crystal  system  method  remark  mean differential reaction energy over the range from zero to this coverage [eV]  average ΔE of reaction over the coverage range from 7.0 per nm² to the present coverage [eV]
hydroxylated rutile SnO2(110), with 4.7 terminal OH and 4.7 bridging OH per nm², after replacing 9.3 OH per nm² by F  reaction OH(surface) + HF(g) → F(surface) + H2O(g), 1.29 nm² cell  RPBE//r²SCAN+rVV10  not checked against measurements; sensitive to the slab's thickness  -0.11  0.12